Simulation summary

Formula; Symmetry; System; Functional; Remark; Result
orthorhombic ZnGeN₂; -; (0 1 0) surface plane, 12.8 Å slab; vdW-DF-cx; doubtful: it includes the strain energy of another functional's geometry; surface energy γ 2.04 J/m²
BaSrCdAs₂; Cmc2₁; (1 0 0) surface plane, 4.5 Å slab; TM; -; calculated VBM–CBM gap 0.94 eV
Mn2FePd3Ni6; Amm2; -; HSE06; -; "near-Fermi-level density of states (DOS, window half-width ≈ 0.4 eV) 0.246 states/eV per atom; spin polarisation of the electronic states near the Fermi level -7.11 %; largest atomic spin magnetic moment 4.143 μ_B"
HfCuZn; P6̄2m; (101̄0) surface plane, 11.7 Å slab; r2SCAN; -; electron work function 3.95 eV
Zr₃Pd₅; P4/mmm; (1 1 0) surface plane, 9.7 Å slab; r2SCAN; -; "nearest-neighbor distance averaged over all atoms 2.725 Å; separation of the film's two opposite outermost atomic planes 7.361 Å; shortest interatomic contact 2.678 Å"
Ca₂MgRh₂; P4/mbm; -; HSE06; doubtful: it includes the strain energy of another functional's geometry; ΔH_f -0.45 eV atom⁻¹
Sr₃Al₁₁; C2/m; Ge incorporated on the Al sublattice (GeAl) (12-fold site), substitution level 1/22; HSE06; doubtful: the cells may differ in a second way, such as a distortion that only some of them made, so their differences needn't come from the stated change; near-Fermi-level density of states (DOS, window half-width ≈ 0.4 eV) 0.243 states/eV per atom
YGa₆; P4/nbm; neutral Ga-site vacancy (VGa) (3-fold site), 28-atom supercell, Ga-rich conditions; LDA; doubtful: it includes the strain energy of another functional's geometry; defect formation enthalpy ΔH_f 1.15 eV
AgCu₅Zn₄; P4/mmm; (1 1 0) surface plane, 8.3 Å slab; r2SCAN; doubtful: the cells may differ in a second way, such as a distortion that only some of them made, so their differences needn't come from the stated change; near-Fermi-level density of states (DOS, window half-width ≈ 0.2 eV) 0.332 states/eV per atom
HfOsP; P31m; S incorporated on the P sublattice (SP) (next to 6 Hf and 3 Os), substitution level 1/9; PBEsol; -; energy of substitution 1.08 eV
TiNbMnRu; F-43m; (110) surface, 4.3 Å film; PET-OMat-S (machine-learned potential); -; surface energy γ 2.32 J/m²
ordered Sr₀.₇₅Ca₀.₂₅Ag; P4/mmm; In incorporated on the Ag sublattice (InAg), substitution level 1/16; r2SCAN+SOC; doubtful: it includes the strain energy of another functional's geometry; energy of substitution -0.58 eV
ScIn₂GaN₄; R3m; Cd incorporated on the In sublattice (CdIn) (site 2 of 2), substitution level 1/8; PBEsol; -; energy of substitution 1.57 eV
Ag₆Cu; R3̄; -; EAM (force field); without LO-TO splitting; maximum zone-center phonon frequency (no LO-TO splitting) 170 1/cm
Ag₅Cu₂; I4/mmm; -; optPBE-vdW; -; near-Fermi-level density of states (DOS, window half-width ≈ 0.4 eV) 0.279 states/eV per atom
KNaTaNbO6; Pmmm; -; RPA@r2SCAN; -; ΔH_f -2.75 eV atom⁻¹